Computed values

| crystal | space group | system | functional | formation energy E_f [eV] |
|---|---|---|---|---|
| hexagonal zirconium niobium aluminum carbide (ZrNbAlC) | P6̄m2 | neutral Hᵢ center, 32 atoms per supercell, pure elements as reference | r2SCAN+rVV10 | -0.35 |